{"formula": "HfTaN2", "sg": "P4/mmm", "case": "on the lattice of HfWN2", "xc": "PBE", "density of electronic states g(E) within roughly 0.2 eV on either side of the Fermi level [states/eV per atom]": 0.386, "mean Fermi speed [10⁵ m/s]": 9.353}